{"compound": "4H-silicon carbide", "system": "pair made of interstitial C and a Ga-on-Si substitution, 4H polytype, charge 0, spin 1/2, on the quasi-cubic site of Si, about Cs symmetry, nucleus: Si with 4 C at 1.79 to 1.86 Å, 1.79 Å from the atom with the most spin, mean of 2 alike", "method": "DD-PBE0 on HSE06 geometries", "∫(ρ↑ − ρ↓) dV over the atom's Voronoi cell [electrons]": 0.051}